* (V_O + N) complex near the interface of La-doped HfO2/SiO2 on Si(001), depth 0.2 Å in the amorphous HfO2, from interface 2 (the first interface between SiO2 and HfO2): HSE06 (remark: one site in one model; includes a wider rearrangement of the stack; a lower structure may be missing; not checked against measurements) dissociation energy to release a free N atom with the Fermi level at the VBM of Si (positive if bound) 2.29 eV, binding energy Eb with respect to a free N atom (EF at Si mid-gap, Eb > 0 if bound) 3.98 eV, N binding energy with respect to the isolated atom, Fermi energy at the conduction-band edge of Si (positive if binding is favourable) 5.67 eV
* oxygen-vacancy–nitrogen complex near the interface of an amorphous Al2O3 film on amorphous InGaZnO4, a-Al2O3 side of interface 2, d = 1.4 Å: HSE06 (remark: one site in one model; a nearby site is lower; a lower state of another sort isn't counted; a lower structure may be missing; the passivant doesn't stay bonded at the defect; includes a wider rearrangement of the stack; an unsure charge correction; not checked against measurements) N binding energy with EF at the valence band edge of a-InGaZnO4 (free-atom reference, positive = bound) 7.19 eV, binding energy Eb referenced to an isolated N atom, positive for a bound state, for the Fermi level at the middle of the amorphous InGaZnO4 band gap 3.26 eV